DFT results

TiGeO4 [I-4m2, tetragonal] by LDA+U (remark: doubtful: it includes the strain energy of another functional's geometry) -> energy of mixing from TiO2 and GeO2 in the I41/amd structure 20.95 meV/atom